Computed values

Measurements on Ti (hcp, P63/mmc) find a work function of 4.33 eV.
Q: What does GGA-PBE give for the (11-20) hcp titanium surface (t_film = 7.2 Å)?
A: The WF is 3.21 eV.

Q: What does r²SCAN give for the (110) Mo1 N1 W1 surface (space group Imma) (t_film = 6.0 Å)?
A: The WF is 4.26 eV.

Q: What does GGA-PBE give for the (100) La1 Li1 O4 V1 surface (space group P4/nmm) (t_film = 7.6 Å)?
A: The WF is 2.84 eV.

Q: What does PW91 give for the (100) Pt1 Si2 Zr1 surface (space group Pmn2_1) (t_film = 8.2 Å)?
A: The WF is 4.02 eV.